When an O atom (bonded to 1 Ga and 2 Zn; 3.55 Å from the defect) at interstitial H (charge +1; as a hydroxyl; nearest metals Ga at 2.3 Å, Zn at 2.6 Å, Zn at 2.9 Å, Zn at 3.6 Å and Zn at 3.6 Å) in amorphous InGaZnO4 of low density (5.53 g/cm³) is calculated with HSE06 on r²SCAN geometries (remark: such values missed their lab check; a learned potential made the glass; includes a lasting rearrangement of the glass), the quadrupole coupling C_Q of ¹⁷O is 5.48 MHz.